Calculations on Hf(NEtMe)4 adsorbed on bare Pt(111) (not dissociated, surface concentration 0.60E14 cm-2) with r2SCAN+rVV10 yield a d_min(Hf_ads-Pt_surf) of 2.81 Å, a d_min(N_ads-Pt_surf) of 2.10 Å, a largest Hf-N bond length change, adsorbed minus free molecule of 0.325 Å, a largest C-N bond length change, adsorbed minus free molecule of 0.033 Å and a largest C-H bond length change, adsorbed minus free molecule of -0.012 Å.